DFT results

At the MACE-MPA-0 (machine-learned potential) level, NiTeS₂ (space group R3̄m) shows a lowest optical-branch frequency at the BZ center (negative for an imaginary mode) of 37.24 cm-1.

According to PBEsol+SOC, the intermetallic VCr₂Pt₈ (001) surface (space group Immm) (5.8 Å thick film) (remark: doubtful: it includes the strain energy of another functional's geometry) has a surface energy of 2.28 J/m².

At the DFT (r2SCAN) level, Mg2Au2Ag3 (space group C2/m) shows a cell volume per atom of 17.4 Å³ per atom.

At the PET-OMAD-S (machine-learned potential) level, CaHfV₂O₈ (calcium hafnium vanadium oxide) (space group I4̄m2) shows a bulk modulus B of 145 GPa.

At the r2SCAN+SOC level, the (110) surface of Ba2ZnIn (space group Fm-3m) (14.5 Å film) shows a vacuum work function of 2.61 eV.

At the DFT (PBEsol) level, Mg₃HfZr₂N₆ (magnesium hafnium zirconium nitride) (space group C2/m) shows a hole effective mass m_h* harmonically averaged over directions of 0.477 m_e, a G_VRH of 134.8 GPa, a VRH-averaged elastic modulus E of 327.4 GPa, a frequency of the highest optical mode at Γ in the computed cell of 634.4 cm-1, an E_mix (ref. MgHfN₂ and MgZrN₂, both R3̄m) of 0.964 meV per atom and a Hill-averaged Poisson ratio of 0.215.

According to r2SCAN+D3(BJ)-ATM, the (11-20) surface of CaAu2Al (space group R-3m) (6.7 Å film) (remark: doubtful) has a density of states N(E) averaged over approximately E_F ± 0.2 eV of 0.398 states/eV per atom.

At the DFT (r2SCAN) level, intermetallic Au₇Al₅ (space group C2/m) shows a density of states N(E) averaged over approximately E_F ± 0.4 eV of 0.261 states/eV per atom.

According to DFT (PBEsol), CdHgZn2Se4 (space group Pm) has a calculated VBM–CBM gap of 0.27 eV.

According to DFT (LDA), MoPAs (space group Cmc2₁) (remark: doubtful: it includes the strain energy of another functional's geometry) has a formation enthalpy of -0.48 eV/atom.

According to hybrid DFT (HSE06), a neutral Te antisite on the Sc site (next to 6 Sb) in Sc₃Sb₂Te (space group P6₃/mmc) (48 atoms per supercell) has a density of states N(E) averaged over approximately E_F ± 0.4 eV of 0.438 states/eV per atom.

According to hybrid DFT (HSE06), a Ge-on-As substitution in VAg₂AsO₆ (space group P1̄) (1 of 4 replaced) has a calculated widest band gap in the vicinity of the Fermi level of 2.211 eV, a calculated energy separation between the highest filled and lowest empty states of 0.414 eV, a total spin moment per cell of 1 μB and a maximum local spin moment of 0.211 μB.

At the DFT (PBEsol) level, a neutral Rh antisite on the Ga site in intermetallic Y₂RhGa₆ (space group P3̄) (27 atoms per supercell, pure elements as reference) shows an E_f of -0.52 eV.

According to EV93, a Zr-on-Hf substitution in intermetallic Hf₂Ni₃Cu₄ (space group C2/m) (1 of 8 replaced) has a density of states N(E) averaged over approximately E_F ± 0.4 eV of 0.545 states/eV per atom.

According to DFT (PBEsol), Cd substituting for Ga in Sc5Ru4Ga (space group P4/mmm) (1 in 4) has a density of states N(E) averaged over approximately E_F ± 0.4 eV of 0.704 states/eV per atom.

According to DFT (PBEsol), a (11-20) film of LaAl₂Ge₂ (lanthanum aluminum germanide) (thickness ~8 Å, Mg replacing the outermost La atoms) has a density of states N(E) averaged over approximately E_F ± 0.2 eV of 0.489 states/eV per atom.

According to hybrid DFT (HSE06), the (010) surface plane of Ag₂Cr₂SnS₆ (silver chromium tin sulfide) (space group C2/m) (10.7 Å thick film) (remark: doubtful: it includes the strain energy of another functional's geometry) has a surface energy of 0.54 J/m².

At the DFT (LDA) level, the intermetallic Ba₃SrPt₃ (0001) surface (space group R3̄) (12.0 Å thick film) shows a density of states N(E) averaged over approximately E_F ± 0.2 eV of 0.490 states/eV per atom.

According to DFT (r2SCAN), Ir substituting for Pt in RhPtCuAl (space group F-43m) (1 in 8) has a density of states N(E) averaged over approximately E_F ± 0.4 eV of 0.484 states/eV per atom.

At the DFT (PBEsol) level, Sc2InAlN4 (space group P4mm) shows a lowest optical-branch frequency at the BZ center (negative for an imaginary mode) of -97.00 cm-1.

According to hybrid DFT (HSE06), Sn₂Pb₄S₂TeSe₃ (space group Cm) has a formation enthalpy of -0.48 eV/atom.

At the DFT (r2SCAN) level, the (001) surface plane of CdAs₂ (cadmium diarsenide) (space group P4₁2₁2) (20.6 Å thick film) shows an electron affinity χ of 3.45 eV.

At the DFT (r2SCAN) level, intermetallic SrY₂Ni₄Ga₂ (space group C2/m) shows an a-axis lattice constant of 10.33 Å, a length of lattice vector b of 4.104 Å and a lattice parameter c of 7.983 Å.

According to r2SCAN+D3(BJ), a W-on-vanadium substitution in NaCaVO₄ (sodium calcium vanadium oxide) (space group Cmcm) (1 of 4 replaced) has a total spin moment per cell of 1 μB and a maximum local spin moment of 0.286 μB.